Computed values

formula & space group & system & theory & result \\
\hline
tetragonal GaLaBaO$_4$ & #107 & - & PBE+D3 & calculated largest energy gap near the Fermi level 3.149 eV; calculated gap between the highest occupied and lowest unoccupied levels 3.149 eV \\
orthorhombic AlRu$_3$ & #71 & (010) face, 6.5 Å thick & SevenNet-l3i5 (machine-learned potential) & surface energy 2.45 J/m2 \\
B11 AgZr & #129 & - & PET-OMAD-S (machine-learned potential) & ΔH$_f$ -0.15 eV per atom \\
rhombohedral CuCo$_6$ & #166 & - & SevenNet-l3i5 (machine-learned potential) & ΔH$_f$ 0.01 eV per atom \\